Computed values

Compound & Space group & Functional & Average DOS within approximately ±0.4 eV of the Fermi level [states/eV per atom] \\
\hline
Sr4Au5Ge3 & No. 8 & LDA & 0.346 \\